Simulation summary

With r2SCAN, we obtain for a neutral vacant K site (Va_K) in potassium nickel selenide KNi₂Se₂ in I4/mmm, tetragonal (25-atom supercell, referenced to the pure elements) a formation energy of 1.89 eV. With LDA, we obtain for Th4AsP3Te4 in I-42m (remark: doubtful: it includes the strain energy of another functional's geometry) an energy of mixing from ThAsTe and ThPTe in the P4/nmm structure of 3.141 meV/atom. With PBE+D3, we obtain for the (100) surface plane of magnesium zinc oxide MgZnO₂ in Pmn2₁, orthorhombic (slab thickness = 5.0 Å) a computed band gap of 2.17 eV. Experiment gives Mg0.5Zn0.5O (alloy) a band gap of 4.5 eV (film). With SevenNet-l3i5 (machine-learned potential), we obtain for the copper indium aluminum oxide Cu₂InAlO₄ in P-3m1, trigonal a volume of 12.1 Å³ per atom. With HSE06@PBE, we obtain for HfZrO4 in P-4m2 a computed widest gap near the Fermi level of 6.293 eV and a computed gap between filled and empty levels of 6.293 eV. With PBEsol, we obtain for a (0001) film of Ga (about 12 Å thick, with Al for the outermost Ga) a work function of 4.39 eV. Calculations on AsIn₄O₁₀P in P1, triclinic with r2SCAN+D4 yield a computed widest gap near the Fermi level of 2.569 eV and a computed gap between filled and empty levels of 2.569 eV. With PBEsol, we obtain for intermetallic PtCuSn₂ in P-3m1, trigonal a formation energy of -0.35 eV per atom. With PBE, we obtain for BaB6 in R-3m (under +3% of biaxial strain in the (111) plane) a computed gap between filled and empty levels of 0.042 eV. Calculations on a neutral vacant S site (Va_S) (site 4 of 8) in Al₄GeS₁₀Si in Pmn2₁, orthorhombic (32-atom supercell, referenced to the pure elements) with PBEsol (remark: doubtful: it includes the strain energy of another functional's geometry) yield a formation energy of 0.92 eV. With PBE, we obtain for a neutral B self-interstitial (Bᵢ) in BN in F-43m, cubic (supercell size: 32 atoms) a largest shift of a host atom of 0.695 Å. Calculations on the (010) intermetallic CoFe surface in Cmmm, orthorhombic (slab thickness = 11.9 Å) with PBEsol yield a net magnetic moment of 2.22 μB per atom. Calculations on Zn at the In position (Zn_In) (site 2 of 2) in scandium indium nitride ScInN₂ in P-3m1, trigonal (1 in every 9 substituted) with PBE yield a computed widest gap near the Fermi level of 0.685 eV and a computed gap between filled and empty levels of 0.000 eV. With PBE, we obtain for Mg at the Ag position (Mg_Ag) in intermetallic AgCuIn₄ in I422, tetragonal (1 in every 4 substituted) a density of states within about 0.4 eV of the Fermi level of 0.403 states/eV per atom. With LDA, we obtain for a neutral vacant Mo site (Va_Mo) in MoSTe₃W in P3m1, trigonal (24-atom supercell, referenced to the pure elements) (remark: doubtful: it includes the strain energy of another functional's geometry) a formation energy of 2.97 eV. Calculations on Bi at the Pt position (Bi_Pt) in rubidium platinum chloride Rb₂PtCl₄ in P4/mmm, tetragonal (1 in every 4 substituted) with r2SCAN yield a net spin moment of the cell of 0.999 μB and a largest spin moment on one atom of 0.404 μB. With PBE, we obtain for tetragonal NaNbO₃ in P4/mbm, tetragonal an elastic constant C44 of 82.57 GPa. With PBEsol, we obtain for the tin silicide Sn₃Si in Imm2, orthorhombic a density of 5.196 g/cm³, a mean distance to the nearest neighbour of 2.604 Å, a lattice constant a of 4.404 Å, a lattice constant b of 14.55 Å, a lattice constant c of 7.662 Å and a mean distance from Si to its 4 nearest neighbours of 2.615 Å. With PBEsol, we obtain for intermetallic AlMo in P2/m, monoclinic a density of states within about 0.4 eV of the Fermi level of 0.637 states/eV per atom. Calculations on the (11-20) PbSeSnTe surface in R3m, rhombohedral (slab thickness = 8.7 Å) with HSEsol yield an ionization potential of 4.90 eV. With optB88-vdW, we obtain for the (110) surface of rock-salt YSb in Fm-3m (13.0 Å film) a density of states within about 0.2 eV of the Fermi level of 0.255 states/eV per atom. Calculations on the indium gallium aluminum sulfide In₂GaAlS₆ in R3, rhombohedral with PBE+D4+SOC yield a volume of 19.7 Å³ per atom. Calculations on a neutral H interstitial in HfZrSe2Te2 in P3m1 (24-atom cell) with LDA yield a density of states within about 0.4 eV of the Fermi level of 0.282 states/eV per atom. With PBE, we obtain for the (101) surface of CuAl2-type CrSb2 in I4/mcm (4.3 Å film) a mean distance to the nearest neighbour of 2.916 Å, a distance between the film's outermost nuclei of 2.854 Å and a shortest distance between two atoms of 2.849 Å.